Simulation summary

crystal & symmetry & system & theory & remark & result \\
\hline
yttrium platinum bismuthide & F$\bar{4}$3m, no. 216 & (110) surface plane, 4.8 Å film & r²SCAN & - & electron affinity χ 3.38 eV \\
Ca2Ge & I4/mmm & K substituting for Ca, under +1.5% of biaxial strain in the (001) plane, 1 in 16 & PBE & doubtful & net spin magnetic moment per cell 1 μ_B \\